DFT results

At the HSE06 level, a 2D sheet of ZrTiI₄ shows a calculated largest Eg near the Fermi energy of 0.595 eV and a calculated ε(lowest unoccupied) − ε(highest occupied) of 0.595 eV.